We ran PET-OMat-S (machine-learned potential) on a two-dimensional structure of Ta2PdSe6 (space group C2/m) (1 layer) (remark: doubtful: it includes the strain energy of another functional's geometry) and found that its formation energy is -0.7 eV per atom.

When Ni3Al4 (space group C2/m) is calculated with DFT (PBEsol), the formation energy is -0.4 eV per atom.